DFT results

a crystalline Au3Ni gate on a-Al2O3, interfacial oxygen 4.5 nm⁻² was studied in r²SCAN (remark: a learned potential made the glass; this method failed its lab check), where its effective workfunction Φ_eff equals 6.653 eV.
Ir3Mg on amorphous HfO2 was studied in r²SCAN (remark: a learned potential made the glass; this method failed a lab check: effective work function on HfO₂), where its effective workfunction Φ_eff equals 4.104 eV.
Within r²SCAN, a crystalline Nb3MoN4 gate on a-HfO2 (remark: a learned potential made the glass; this method failed its lab check) is found to have an effective workfunction Φ_eff of 3.727 eV.
a largely disordered Al3Sr gate on a-Al2O3, interfacial oxygen 4.5 nm⁻² was studied in r²SCAN (remark: a learned potential made the glass; this method failed its lab check), where its effective workfunction Φ_eff equals 3.137 eV.
Within r²SCAN, crystalline W3AlN4 on amorphous ZrO2 with 2 O/nm² between them (remark: a learned potential made the glass; this method failed its lab check) is found to have an effective workfunction Φ_eff of 3.838 eV.
a W3Ir gate on a-HfSiO4 was studied in r²SCAN (remark: a learned potential made the glass; this method failed a lab check: effective work function on HfO₂), where its effective workfunction Φ_eff equals 4.452 eV.
a crystalline ScTaN2 gate on a-HfO2, interfacial oxygen 4.5 nm⁻² was studied in r²SCAN (remark: a learned potential made the glass; this method failed its lab check), where its effective workfunction Φ_eff equals 4.250 eV.
Within r²SCAN, a largely disordered CaSr gate on a-ZrO2 (remark: a learned potential made the glass; this method failed its lab check) is found to have an effective workfunction Φ_eff of 3.400 eV.
Within r²SCAN, a Mo3La gate on a-SiO2 (remark: a learned potential made the glass) is found to have an effective workfunction Φ_eff of 3.263 eV and a vacuum work function of the electrode cleaved from the insulator of 2.598 eV.
largely disordered Pd3Ba on amorphous HfO2 was studied in r²SCAN (remark: a learned potential made the glass; this method failed its lab check), where its effective workfunction Φ_eff equals 4.084 eV.
Within r²SCAN, largely disordered Pd3Ba on amorphous HfO2 with 4.5 O/nm² between them (remark: a learned potential made the glass; this method failed its lab check) is found to have an effective workfunction Φ_eff of 4.697 eV.
a Ru3W gate on a-HfO2 was studied in r²SCAN (remark: a learned potential made the glass; this method failed a lab check: effective work function on HfO₂), where its effective workfunction Φ_eff equals 4.327 eV.
Within r²SCAN, a crystalline AgTi gate on a-HfO2, interfacial oxygen 2 nm⁻² (remark: a learned potential made the glass; this method failed its lab check) is found to have an effective workfunction Φ_eff of 3.810 eV.
Within r²SCAN, a crystalline Rh3Mo gate on a-Al2O3, interfacial oxygen 2 nm⁻² (remark: a learned potential made the glass; this method failed its lab check) is found to have an effective workfunction Φ_eff of 5.174 eV.
a largely disordered Ca gate on a-ZrO2 was studied in r²SCAN (remark: a learned potential made the glass; this method failed its lab check), where its effective workfunction Φ_eff equals 3.394 eV.
Within r²SCAN, a crystalline Mo gate on a-ZrO2, interfacial oxygen 2 nm⁻² (remark: a learned potential made the glass; this method failed its lab check) is found to have an effective workfunction Φ_eff of 4.107 eV.